Calculated properties

formula; symmetry; system; method; result
Nb2CN; I4/mmm, No. 139; -; revPBE; calculated bandgap energy 0.0 eV
CuGaSSe; Cc, No. 9; +0.75% isotropic strain within the (001) plane; PET-OMat-S (machine-learned potential); "E_strain 0.632 meV/atom; direction-averaged in-plane stress σ_ip (positive for tension) 0.625 GPa"
Cs2Sn2Cl3I3; P-4m2, No. 115; -; GGA-PBE; volume per atom 44 Å3/atom
Si7Ge4Sn3; Cm, No. 8; +2.4% isotropic strain within the (010) plane; GGA-PBE; "maximum distance from Sn to its first-shell neighbors 2.859 Å; lattice strain perpendicular to the (010) planes -0.972 %"